Relaxed structures from a DFT study of these cases:
- H2 adsorbed on wurtzite CoO(0001) with 5.7 bridging OH per nm² (a model of cobalt's native oxide), carrying the product of O-H* + RuCpEt(CO)2 → O-RuEt(CO)2* + CpH
- the reaction RuEt(CO)2* + H2 → RuH(CO)2* + C2H6 on wurtzite CoO(0001) with 5.7 bridging OH per nm² (a model of cobalt's native oxide), carrying the product of O-H* + RuCpEt(CO)2 → O-RuEt(CO)2* + CpH

They can include metastable forms and reference structures, such as a clean host or a free molecule. Learned potentials proposed many of the starting structures, and made any amorphous part.

A slab (C4Co48H22O58Ru), relaxed in r2SCAN+rVV10 with the first 40 atoms held:
133
Lattice="12.7368 0 0 -6.3684 11.0304 0 0 0 27.5" pbc="T T F"
H 1.754 0.906 6.001
H 8.122 0.905 6.001
H 0.161 3.662 6
H 6.529 3.664 6.001
H -1.429 6.42 6.001
H 4.937 6.42 6.001
H -3.023 9.176 6.001
H 3.343 9.178 6.001
O 1.616 0.842 6.953
O 7.983 0.842 6.953
O 4.662 0.851 7.036
O 11.029 0.853 7.035
O 0.023 3.598 6.952
O 3.07 3.609 7.035
O 6.391 3.6 6.953
O 9.437 3.61 7.036
O -1.568 6.356 6.953
O 1.477 6.366 7.036
O 4.799 6.357 6.953
O 7.845 6.368 7.035
O -3.161 9.113 6.953
O -0.115 9.124 7.035
O 3.206 9.114 6.953
O 6.253 9.126 7.036
Co -0.131 1.685 7.573
Co 6.238 1.686 7.574
Co -1.722 4.443 7.574
Co 4.645 4.444 7.574
Co -3.314 7.199 7.574
Co 3.053 7.201 7.574
Co -4.906 9.958 7.574
Co 1.46 9.959 7.574
Co 3.228 1.888 7.74
Co 9.595 1.89 7.74
Co 1.635 4.645 7.739
Co 8.002 4.647 7.74
Co 0.044 7.403 7.741
Co 6.411 7.405 7.74
Co -1.55 10.16 7.74
Co 4.818 10.162 7.739
O 6.325 1.77 9.523
O -0.088 1.899 9.517
O -1.659 4.65 9.523
O 4.798 4.558 9.496
O 3.161 7.289 9.516
O -3.25 7.405 9.516
O -4.858 10.144 9.504
O 1.571 10.056 9.514
O 3.249 1.802 9.69
O 9.535 1.915 9.706
O 1.637 4.558 9.698
O 7.971 4.677 9.703
O 0.062 7.313 9.711
O 6.377 7.428 9.699
O -1.529 10.092 9.711
O 4.756 10.195 9.701
Co 7.937 0.872 10.138
Co 1.532 0.975 10.071
Co 6.381 3.621 10.126
Co 4.777 6.396 10.128
Co 3.169 9.137 10.136
Co -3.245 9.255 10.125
Co -0.068 3.739 10.172
Co -1.655 6.495 10.156
Co 3.258 3.655 10.332
Co 4.807 0.892 10.447
Co 11.12 1.009 10.4
Co 9.548 3.761 10.403
Co 1.647 6.387 10.409
Co 7.958 6.521 10.401
Co 0.051 9.155 10.393
Co 6.34 9.274 10.375
O 8.009 0.668 12.043
O 1.472 0.972 11.975
O 6.498 3.426 12.026
O 4.878 6.202 12.028
O 3.237 8.926 12.037
O -3.327 9.357 12.041
O -0.12 3.821 12.108
O -1.746 6.59 12.079
O 3.387 3.609 12.28
O 11.092 1.072 12.405
O 9.533 3.82 12.405
O 1.715 6.282 12.413
O 7.924 6.589 12.402
O 0.104 9.059 12.395
O 6.263 9.314 12.369
O 4.799 0.833 12.459
Co 0.039 2.002 12.769
Co 5.03 4.457 12.826
Co -4.855 10.277 12.785
Co 6.526 1.679 12.854
Co 9.361 1.899 12.876
Co 1.651 4.359 12.869
Co 7.816 4.665 12.869
Co -1.594 4.814 12.879
Co -0.002 7.155 12.88
Co 3.39 7.182 12.854
Co 6.196 7.413 12.883
Co -3.207 7.598 12.861
Co -1.609 9.95 12.86
Co 1.774 9.954 12.857
Co 4.565 10.177 12.86
Co 3.047 1.758 12.98
O 1.439 2.733 13.984
O 7.931 1.995 14.248
O 3.156 10.243 14.249
O 6.39 4.738 14.255
O -0.636 5.887 14.267
O 4.765 7.487 14.266
O -2.288 8.702 14.27
O 2.394 0.148 14.369
H 7.803 2.764 14.815
H 3.848 2.923 14.806
H 6.245 5.489 14.842
H 4.616 8.246 14.84
H -3.354 10.551 14.771
H -0.067 5.502 14.941
H -1.706 8.243 14.885
H 3.058 10.981 14.86
H 4.787 0.568 15.314
C -0.209 1.109 15.724
Ru 1.677 1.679 15.74
C 3.718 2.425 15.784
O 11.422 0.894 15.935
H 5.814 1.859 15.903
C 4.824 1.405 16.019
H 3.815 3.235 16.511
C 1.224 3.139 16.747
H 1.661 0.534 17.026
H 4.779 0.984 17.027
H 2.429 0.951 17.085
O 0.955 4.104 17.312

A slab (C4Co48H22O58Ru), relaxed in r2SCAN+rVV10 with the first 40 atoms held:
133
Lattice="12.7368 0 0 -6.3684 11.0304 0 0 0 27.5" pbc="T T F"
H 1.754 0.906 6.001
H 8.122 0.905 6.001
H 0.161 3.662 6
H 6.529 3.664 6.001
H -1.429 6.42 6.001
H 4.937 6.42 6.001
H -3.023 9.176 6.001
H 3.343 9.178 6.001
O 1.616 0.842 6.953
O 7.983 0.842 6.953
O 4.662 0.851 7.036
O 11.029 0.853 7.035
O 0.023 3.598 6.952
O 3.07 3.609 7.035
O 6.391 3.6 6.953
O 9.437 3.61 7.036
O -1.568 6.356 6.953
O 1.477 6.366 7.036
O 4.799 6.357 6.953
O 7.845 6.368 7.035
O -3.161 9.113 6.953
O -0.115 9.124 7.035
O 3.206 9.114 6.953
O 6.253 9.126 7.036
Co -0.131 1.685 7.573
Co 6.238 1.686 7.574
Co -1.722 4.443 7.574
Co 4.645 4.444 7.574
Co -3.314 7.199 7.574
Co 3.053 7.201 7.574
Co -4.906 9.958 7.574
Co 1.46 9.959 7.574
Co 3.228 1.888 7.74
Co 9.595 1.89 7.74
Co 1.635 4.645 7.739
Co 8.002 4.647 7.74
Co 0.044 7.403 7.741
Co 6.411 7.405 7.74
Co -1.55 10.16 7.74
Co 4.818 10.162 7.739
O 6.319 1.772 9.523
O -0.083 1.902 9.514
O -1.662 4.648 9.524
O 4.791 4.561 9.499
O 3.153 7.296 9.52
O -3.251 7.405 9.514
O -4.859 10.141 9.503
O 1.573 10.053 9.516
O 3.259 1.811 9.689
O 9.531 1.919 9.702
O 1.635 4.56 9.704
O 7.966 4.675 9.703
O 0.066 7.315 9.711
O 6.377 7.428 9.698
O -1.527 10.095 9.713
O 4.752 10.188 9.699
Co 1.545 0.974 10.044
Co 7.933 0.872 10.129
Co 6.374 3.622 10.131
Co 4.771 6.403 10.124
Co -3.24 9.254 10.124
Co -0.07 3.743 10.17
Co -1.653 6.497 10.151
Co 3.166 9.137 10.16
Co 3.257 3.658 10.347
Co 11.115 1.004 10.373
Co 9.542 3.763 10.405
Co 1.646 6.388 10.421
Co 7.957 6.519 10.401
Co 0.052 9.156 10.4
Co 6.335 9.271 10.376
Co 4.808 0.892 10.458
O 1.502 0.998 11.943
O 8.007 0.684 12.031
O 6.481 3.429 12.032
O 4.865 6.224 12.023
O -3.335 9.359 12.038
O -0.133 3.795 12.114
O -1.741 6.586 12.071
O 3.249 8.95 12.065
O 3.378 3.617 12.299
O 11.101 1.072 12.369
O 9.522 3.816 12.406
O 1.719 6.275 12.427
O 7.924 6.582 12.398
O 0.102 9.065 12.402
O 6.269 9.317 12.366
O 4.798 0.834 12.471
Co 0.042 1.971 12.7
Co 5.019 4.482 12.817
Co -4.856 10.294 12.761
Co 6.524 1.682 12.861
Co 9.363 1.896 12.882
Co 1.626 4.348 12.891
Co 7.806 4.659 12.882
Co -1.608 4.812 12.88
Co -0.001 7.158 12.883
Co 3.39 7.203 12.876
Co 6.204 7.416 12.886
Co -3.206 7.591 12.853
Co -1.621 9.95 12.88
Co 1.769 9.976 12.856
Co 4.589 10.191 12.914
Co 3.069 1.785 13.018
O 1.465 2.709 13.995
O 3.14 10.324 14.247
O 2.385 0.193 14.324
O 7.932 1.969 14.252
O 6.37 4.754 14.254
O -0.639 5.877 14.258
O 4.788 7.478 14.268
O -2.283 8.674 14.26
H 9.367 0.04 14.842
H 6.229 5.513 14.832
H 7.834 2.703 14.869
H -0.081 5.475 14.931
H -1.707 8.207 14.875
H 4.725 8.181 14.925
H -3.46 10.624 14.874
Ru 0.675 1.206 15.166
H 4.932 2.758 15.211
H 4.428 2.216 15.324
C -0.806 2.146 15.67
O 10.98 2.751 15.932
C 6.348 10.687 15.875
O 5.913 9.685 16.263
H 2.162 2.62 16.68
H 2.595 0.908 16.885
C 1.769 1.626 16.912
C 1.051 1.594 18.239
H 0.222 2.302 18.268
H 0.652 0.603 18.461
H 1.736 1.86 19.053

A slab (C4Co48H20O58Ru), relaxed in r2SCAN+rVV10 with the first 40 atoms held:
131
Lattice="12.7368 0 0 -6.3684 11.0304 0 0 0 27.5" pbc="T T F"
H 1.754 0.906 6.001
H 8.122 0.905 6.001
H 0.161 3.662 6
H 6.529 3.664 6.001
H -1.429 6.42 6.001
H 4.937 6.42 6.001
H -3.023 9.176 6.001
H 3.343 9.178 6.001
O 1.616 0.842 6.953
O 7.983 0.842 6.953
O 4.662 0.851 7.036
O 11.029 0.853 7.035
O 0.023 3.598 6.952
O 3.07 3.609 7.035
O 6.391 3.6 6.953
O 9.437 3.61 7.036
O -1.568 6.356 6.953
O 1.477 6.366 7.036
O 4.799 6.357 6.953
O 7.845 6.368 7.035
O -3.161 9.113 6.953
O -0.115 9.124 7.035
O 3.206 9.114 6.953
O 6.253 9.126 7.036
Co -0.131 1.685 7.573
Co 6.238 1.686 7.574
Co -1.722 4.443 7.574
Co 4.645 4.444 7.574
Co -3.314 7.199 7.574
Co 3.053 7.201 7.574
Co -4.906 9.958 7.574
Co 1.46 9.959 7.574
Co 3.228 1.888 7.74
Co 9.595 1.89 7.74
Co 1.635 4.645 7.739
Co 8.002 4.647 7.74
Co 0.044 7.403 7.741
Co 6.411 7.405 7.74
Co -1.55 10.16 7.74
Co 4.818 10.162 7.739
O 6.319 1.773 9.524
O -0.082 1.902 9.514
O -1.663 4.648 9.523
O 4.793 4.563 9.498
O 3.155 7.296 9.52
O -3.25 7.404 9.514
O -4.859 10.138 9.502
O 1.573 10.054 9.516
O 3.258 1.81 9.689
O 9.529 1.918 9.701
O 1.636 4.561 9.703
O 7.966 4.674 9.702
O 0.065 7.316 9.711
O 6.375 7.426 9.698
O -1.527 10.097 9.714
O 4.753 10.187 9.699
Co 1.544 0.972 10.041
Co 7.931 0.873 10.134
Co 6.374 3.623 10.133
Co 4.771 6.401 10.131
Co -3.24 9.253 10.122
Co -0.07 3.744 10.165
Co -1.652 6.497 10.152
Co 3.166 9.138 10.159
Co 3.26 3.659 10.343
Co 11.114 1.003 10.371
Co 9.542 3.763 10.405
Co 1.647 6.39 10.419
Co 7.956 6.518 10.399
Co 0.052 9.157 10.4
Co 6.336 9.269 10.377
Co 4.808 0.894 10.46
O 1.498 0.992 11.941
O 8.002 0.687 12.037
O 6.481 3.432 12.033
O 4.862 6.214 12.03
O -3.335 9.358 12.035
O -0.132 3.799 12.109
O -1.74 6.585 12.072
O 3.247 8.951 12.065
O 3.378 3.615 12.295
O 11.1 1.072 12.366
O 9.525 3.816 12.405
O 1.719 6.278 12.425
O 7.926 6.583 12.395
O 0.1 9.068 12.402
O 6.268 9.311 12.367
O 4.794 0.84 12.476
Co 0.04 1.973 12.685
Co 5.017 4.472 12.835
Co -4.858 10.289 12.763
Co 6.522 1.689 12.868
Co 9.363 1.897 12.885
Co 1.624 4.352 12.886
Co 7.81 4.661 12.881
Co -1.606 4.811 12.882
Co -0.001 7.16 12.883
Co 3.39 7.205 12.877
Co 6.202 7.408 12.889
Co -3.206 7.591 12.853
Co -1.626 9.951 12.878
Co 1.768 9.977 12.857
Co 4.59 10.19 12.913
Co 3.063 1.79 13.01
O 1.469 2.714 13.987
O 6.377 4.762 14.249
O 3.141 10.326 14.246
O 2.376 0.199 14.32
O 7.933 1.983 14.251
O -0.635 5.875 14.258
O 4.785 7.483 14.269
O -2.285 8.672 14.258
H 9.372 0.037 14.847
H 6.235 5.51 14.841
H 7.832 2.714 14.871
H -0.076 5.475 14.931
H -1.709 8.207 14.874
H 4.721 8.189 14.923
H -3.468 10.642 14.881
Ru 0.66 1.215 15.151
C -0.834 2.144 15.639
O 10.937 2.732 15.888
C 6.331 10.702 15.874
O 5.893 9.706 16.274
H 2.141 2.652 16.645
H 2.571 0.943 16.88
C 1.746 1.662 16.894
C 1.022 1.653 18.217
H 0.198 2.368 18.234
H 0.614 0.668 18.45
H 1.705 1.925 19.031

A slab (C4Co48H20O58Ru), relaxed in r2SCAN+rVV10 with the first 40 atoms held:
131
Lattice="12.7368 0 0 -6.3684 11.0304 0 0 0 27.5" pbc="T T F"
H 1.754 0.906 6.001
H 8.122 0.905 6.001
H 0.161 3.662 6
H 6.529 3.664 6.001
H -1.429 6.42 6.001
H 4.937 6.42 6.001
H -3.023 9.176 6.001
H 3.343 9.178 6.001
O 1.616 0.842 6.953
O 7.983 0.842 6.953
O 4.662 0.851 7.036
O 11.029 0.853 7.035
O 0.023 3.598 6.952
O 3.07 3.609 7.035
O 6.391 3.6 6.953
O 9.437 3.61 7.036
O -1.568 6.356 6.953
O 1.477 6.366 7.036
O 4.799 6.357 6.953
O 7.845 6.368 7.035
O -3.161 9.113 6.953
O -0.115 9.124 7.035
O 3.206 9.114 6.953
O 6.253 9.126 7.036
Co -0.131 1.685 7.573
Co 6.238 1.686 7.574
Co -1.722 4.443 7.574
Co 4.645 4.444 7.574
Co -3.314 7.199 7.574
Co 3.053 7.201 7.574
Co -4.906 9.958 7.574
Co 1.46 9.959 7.574
Co 3.228 1.888 7.74
Co 9.595 1.89 7.74
Co 1.635 4.645 7.739
Co 8.002 4.647 7.74
Co 0.044 7.403 7.741
Co 6.411 7.405 7.74
Co -1.55 10.16 7.74
Co 4.818 10.162 7.739
O 6.328 1.774 9.52
O -0.088 1.894 9.516
O 4.783 4.551 9.503
O -1.663 4.653 9.519
O 3.159 7.288 9.516
O -3.249 7.41 9.513
O 1.572 10.057 9.513
O -4.86 10.153 9.507
O 3.248 1.808 9.696
O 9.532 1.916 9.704
O 1.651 4.556 9.7
O 7.968 4.679 9.702
O 0.065 7.309 9.709
O 6.371 7.432 9.699
O -1.527 10.09 9.709
O 4.756 10.194 9.701
Co 7.936 0.872 10.141
Co 1.533 0.979 10.088
Co 6.376 3.625 10.125
Co -0.064 3.742 10.145
Co 4.774 6.394 10.127
Co 3.169 9.136 10.134
Co -3.246 9.259 10.122
Co -1.655 6.498 10.155
Co 4.812 0.892 10.437
Co 11.115 1.008 10.396
Co 3.257 3.65 10.367
Co 9.546 3.761 10.399
Co 1.647 6.385 10.413
Co 7.957 6.526 10.394
Co 0.053 9.152 10.39
Co 6.34 9.277 10.38
O 7.995 0.671 12.045
O 1.465 1 11.997
O 6.49 3.433 12.025
O 4.873 6.206 12.027
O 3.238 8.927 12.034
O -3.326 9.367 12.038
O -0.122 3.838 12.073
O -1.745 6.593 12.076
O 3.371 3.605 12.336
O 4.804 0.831 12.442
O 11.07 1.073 12.4
O 9.534 3.813 12.399
O 1.716 6.276 12.417
O 7.928 6.602 12.39
O 0.108 9.052 12.39
O 6.273 9.329 12.376
Co 0.004 2.016 12.749
Co 5.034 4.465 12.837
Co -1.6 9.949 12.85
Co -4.841 10.29 12.793
Co 6.514 1.688 12.857
Co 9.342 1.897 12.889
Co 1.632 4.358 12.885
Co 7.828 4.674 12.851
Co -1.596 4.813 12.87
Co 0 7.151 12.887
Co 3.39 7.188 12.858
Co 6.199 7.42 12.876
Co -3.202 7.605 12.857
Co 1.77 9.955 12.852
Co 4.564 10.176 12.871
Co 3.054 1.757 13.004
O 1.266 2.795 14
O 6.42 4.777 14.236
O 3.146 10.227 14.243
O 2.447 0.199 14.345
O 7.905 1.997 14.252
O -0.642 5.875 14.26
O 4.772 7.49 14.261
O -2.275 8.705 14.259
H 7.771 2.755 14.832
H 6.282 5.539 14.812
H -3.273 10.638 14.76
H 4.194 2.178 14.932
H -1.699 8.247 14.881
H 4.633 8.239 14.852
H 3.067 10.936 14.89
H -0.1 5.485 14.953
H 3.365 4.586 15.291
Ru 1.614 1.73 15.673
C -0.117 0.856 15.785
C 3.588 2.491 15.808
O 11.614 0.36 16.051
C 3.813 3.966 16.08
H 4.874 4.225 16.116
H 3.977 1.874 16.64
C 0.982 3.105 16.688
H 3.359 4.275 17.023
O 0.555 4.024 17.242

A slab (C2Co48H16O58Ru), relaxed in r2SCAN+rVV10 with the first 40 atoms held:
125
Lattice="12.7368 0 0 -6.3684 11.0304 0 0 0 27.5" pbc="T T F"
H 1.754 0.906 6.001
H 8.122 0.905 6.001
H 0.161 3.662 6
H 6.529 3.664 6.001
H -1.429 6.42 6.001
H 4.937 6.42 6.001
H -3.023 9.176 6.001
H 3.343 9.178 6.001
O 1.616 0.842 6.953
O 7.983 0.842 6.953
O 4.662 0.851 7.036
O 11.029 0.853 7.035
O 0.023 3.598 6.952
O 3.07 3.609 7.035
O 6.391 3.6 6.953
O 9.437 3.61 7.036
O -1.568 6.356 6.953
O 1.477 6.366 7.036
O 4.799 6.357 6.953
O 7.845 6.368 7.035
O -3.161 9.113 6.953
O -0.115 9.124 7.035
O 3.206 9.114 6.953
O 6.253 9.126 7.036
Co -0.131 1.685 7.573
Co 6.238 1.686 7.574
Co -1.722 4.443 7.574
Co 4.645 4.444 7.574
Co -3.314 7.199 7.574
Co 3.053 7.201 7.574
Co -4.906 9.958 7.574
Co 1.46 9.959 7.574
Co 3.228 1.888 7.74
Co 9.595 1.89 7.74
Co 1.635 4.645 7.739
Co 8.002 4.647 7.74
Co 0.044 7.403 7.741
Co 6.411 7.405 7.74
Co -1.55 10.16 7.74
Co 4.818 10.162 7.739
O 6.319 1.774 9.523
O -0.082 1.901 9.513
O -1.664 4.649 9.523
O 4.79 4.561 9.499
O 3.156 7.296 9.519
O -3.25 7.406 9.514
O -4.858 10.138 9.503
O 1.573 10.054 9.516
O 3.258 1.811 9.69
O 9.529 1.918 9.701
O 1.638 4.561 9.703
O 7.966 4.675 9.703
O 0.065 7.316 9.711
O 6.375 7.427 9.698
O -1.527 10.097 9.713
O 4.755 10.187 9.699
Co 1.544 0.971 10.043
Co 7.931 0.873 10.133
Co 6.373 3.624 10.132
Co 4.771 6.401 10.131
Co -3.239 9.254 10.125
Co -0.07 3.745 10.16
Co -1.652 6.497 10.152
Co 3.167 9.138 10.157
Co 3.259 3.658 10.347
Co 11.113 1.003 10.371
Co 9.542 3.762 10.405
Co 1.647 6.391 10.417
Co 7.957 6.519 10.4
Co 0.052 9.157 10.401
Co 6.337 9.269 10.38
Co 4.808 0.894 10.459
O 1.494 0.996 11.943
O 8.001 0.686 12.035
O 6.481 3.433 12.032
O 4.863 6.214 12.03
O -3.331 9.361 12.039
O -0.132 3.797 12.103
O -1.739 6.582 12.072
O 3.248 8.951 12.061
O 3.375 3.615 12.303
O 11.097 1.071 12.367
O 9.526 3.813 12.407
O 1.72 6.28 12.423
O 7.928 6.584 12.396
O 0.102 9.067 12.402
O 6.273 9.313 12.37
O 4.793 0.841 12.474
Co 0.034 1.974 12.686
Co 5.018 4.474 12.837
Co -4.852 10.292 12.766
Co 6.521 1.69 12.863
Co 9.361 1.895 12.887
Co 1.622 4.357 12.882
Co 7.811 4.662 12.881
Co -1.604 4.808 12.881
Co -0.001 7.16 12.885
Co 3.39 7.206 12.876
Co 6.204 7.409 12.89
Co -3.202 7.592 12.853
Co -1.62 9.953 12.884
Co 1.769 9.977 12.857
Co 4.591 10.188 12.91
Co 3.063 1.789 13.012
O 1.444 2.719 13.985
O 6.379 4.759 14.249
O 3.142 10.322 14.244
O 2.371 0.22 14.325
O 7.928 1.978 14.251
O -0.631 5.869 14.254
O 4.784 7.486 14.266
O -2.277 8.67 14.255
H 6.24 5.502 14.847
H 9.375 0.025 14.854
H 7.82 2.709 14.869
H -0.083 5.475 14.94
H -1.708 8.211 14.881
H 4.717 8.189 14.922
H -3.471 10.685 14.904
Ru 0.674 1.248 15.179
C -0.771 2.204 15.765
C 6.322 10.727 15.863
O 11.041 2.807 16.102
O 5.873 9.733 16.248
H 1.343 1.389 16.603
